Ba2 Cu1 Ge2 O7(100) surface (P-421m), film 12.7 angstroms in thickness | HSE | electron affinity 2.79 eV
O5 P1 V1, neutral vanadium vacancy defect (Va(V)) in a sheet, 28-atom simulation cell | r²SCAN+D3(BJ) (remark: doubtful) | electron affinity 7.70 eV
Cl5 Fr2 O1 Ta1(100) surface (I4mm), film 10.6 angstroms in thickness | r²SCAN+D3(BJ)-ATM | electron affinity 3.90 eV
I1 S1 Y1, Se-on-S substitution (SeS) in a sheet, site fraction 1/12 | DFT-LDA | electron affinity 4.13 eV
As3 Ga4 In1 P2(100) surface (I-4m2), film 4.0 angstroms in thickness | HISS | electron affinity 3.47 eV
hafnium sulfide HfS2, sheet | SCAN | electron affinity 5.08 eV
As1 O5 Ta1(100) surface (P4/n), film 6.6 angstroms in thickness | GGA-PBEsol | electron affinity 5.42 eV
Ag2CdGeSe2Te2 (Fmm2), (110) surface, 15.3 Å film | HSE | electron affinity 4.04 eV
BiSbTe3 (Pmn21), sheet, 2 layers | DFT-LDA | electron affinity 4.21 eV
Mg5 Se4 Te1(100) surface (I-4m2), film 6.4 angstroms in thickness | WC | electron affinity 3.08 eV
S2 Te1 (C2), sheet, thickness 1 layer | r²SCAN+D4 | electron affinity 3.81 eV
indium gallium selenide InGaSe2 (Pmm2), sheet, 2L | PBEsol+D3(BJ) | electron affinity 4.42 eV